{"compound": "3C-GaP", "system": "gallium–phosphorus divacancy, charge 0", "method": "DFT (r2SCAN)", "remark": "such values missed their lab check, which had only other elements; one k-point can split like atoms by about 0.3 eV", "initial-state P 2p BE shift vs. the perfect crystal (avg. of 3 atoms, 2.7 Å from defect center) [eV]": -0.92, "initial-state Ga 2p BE shift vs. the perfect crystal (avg. of 3 atoms, 3.4 Å from defect center) [eV]": 0.86, "initial-state Ga 2p BE shift vs. the perfect crystal (avg. of 6 atoms, 4.0 Å from defect center) [eV]": -0.28, "initial-state Ga 2p BE shift vs. the perfect crystal (avg. of 3 atoms, 4.7 Å from defect center) [eV]": -0.36, "initial-state P 2p BE shift vs. the perfect crystal (avg. of 2 atoms, 4.9 Å from defect center) [eV]": 0.40}
{"compound": "cubic InP", "space_group": "F-43m, No. 216", "system": "defect pair of a phosphorus-on-indium antisite and a silicon substitutional on indium, charge +1", "method": "DFT (r2SCAN)", "remark": "such values missed their lab check, which had only other elements; one k-point can split like atoms by about 0.3 eV", "initial-state P 2p BE shift vs. pristine bulk (one atom, 4.3 Å from defect center) [eV]": 0.72, "initial-state P 2p BE shift vs. pristine bulk (one atom, 4.4 Å from defect center) [eV]": 0.46, "initial-state In 3d BE shift vs. pristine bulk (one atom, 4.6 Å from defect center) [eV]": 0.38, "initial-state In 3d BE shift vs. the perfect crystal (avg. of 2 atoms, 5.4 Å from defect center) [eV]": 0.35, "initial-state In 3d BE shift vs. the perfect crystal (avg. of 2 atoms, 5.5 Å from defect center) [eV]": 0.26}